DFT results

HSE06 run on monoclinic MnIF (space group P21/c, no. 14) finished: calculated minimum vertical gap between the valence and conduction bands = 4.38 eV, calculated fundamental gap including spin–orbit effects = 4.24 eV
HSE06 run on orthorhombic Ga5P3Se2S (space group Pmm2, no. 25) finished: calculated minimum vertical gap between the valence and conduction bands = 2.42 eV, calculated fundamental gap including spin–orbit effects = 2.34 eV
HSE06 run on orthorhombic NaH2I (space group Pmmn, no. 59) finished: calculated minimum vertical gap between the valence and conduction bands = 5.11 eV, calculated fundamental gap including spin–orbit effects = 4.78 eV, calculated direct gap E_g,dir with spin-orbit coupling included = 4.78 eV
HSE06 run on cubic K2NaAgF6 (space group Fm-3m, no. 225) finished: calculated minimum vertical gap between the valence and conduction bands = 2.91 eV
HSE06 run on triclinic C22H32CdN12O10 (space group P-1, no. 2) finished: calculated minimum vertical gap between the valence and conduction bands = 3.85 eV, calculated fundamental gap including spin–orbit effects = 3.82 eV
HSE06 run on Cs3CeSc2S6 (space group C2/m) finished: calculated minimum vertical gap between the valence and conduction bands = 2.51 eV
HSE06 run on C13H14O7 (space group C2/c) finished: calculated minimum vertical gap between the valence and conduction bands = 3.39 eV, calculated fundamental gap including spin–orbit effects = 3.39 eV
HSE06 run on Sr3Mn2Cu2As4 (space group P-3m1) finished: calculated minimum vertical gap between the valence and conduction bands = 1.27 eV
r²SCAN run on tetragonal RbTcF8 (space group P4/nmm, no. 129) finished: calculated minimum vertical gap between the valence and conduction bands = 1.25 eV
HSE06 run on monoclinic Na3ThTi2Te6 (space group C2/m, no. 12) finished: calculated minimum vertical gap between the valence and conduction bands = 0.84 eV, calculated fundamental gap including spin–orbit effects = 0.80 eV
HSE06 run on trigonal Ba5Ga6F2 (space group P-3c1, no. 165) finished: calculated minimum vertical gap between the valence and conduction bands = 1.00 eV, calculated fundamental gap including spin–orbit effects = 0.88 eV
r²SCAN+rVV10 run on SrBiAlS4 (space group P21/m) finished: calculated minimum vertical gap between the valence and conduction bands = 2.29 eV, calculated fundamental gap including spin–orbit effects = 1.71 eV
HSE06 run on orthorhombic Sr2CuTaS5 (space group Cmc21, no. 36) finished: calculated minimum vertical gap between the valence and conduction bands = 0.26 eV, calculated fundamental gap including spin–orbit effects = 0.26 eV, calculated direct gap E_g,dir with spin-orbit coupling included = 0.26 eV
HSE06 run on monoclinic MgSn2Te4 (space group C2/m, no. 12) finished: calculated minimum vertical gap between the valence and conduction bands = 0.62 eV, calculated fundamental gap including spin–orbit effects = 0.19 eV, calculated direct gap E_g,dir with spin-orbit coupling included = 0.56 eV
HSE06 run on TlSrTeI (space group R3m) finished: calculated minimum vertical gap between the valence and conduction bands = 2.95 eV, calculated fundamental gap including spin–orbit effects = 2.61 eV, calculated direct gap E_g,dir with spin-orbit coupling included = 2.63 eV
HSE06 run on monoclinic C2H8N4O3 (space group P21/c, no. 14) finished: calculated minimum vertical gap between the valence and conduction bands = 6.99 eV, calculated fundamental gap including spin–orbit effects = 6.93 eV